First-principles data

tetragonal AlLa2O6Sc [P4/mmm] | WC (remark: doubtful: it includes the strain energy of another functional's geometry) | energy of formation -3.39 eV/atom
rhombohedral C2HfSi [R3m] | DFT (PBEsol) | energy of formation -0.03 eV/atom
TmRe2Fe10 [Immm] | DFT (PBE) | energy of formation -0.05 eV/atom
Al4AsPSb2 [P1] | DFT (PBE) | energy of formation -0.32 eV/atom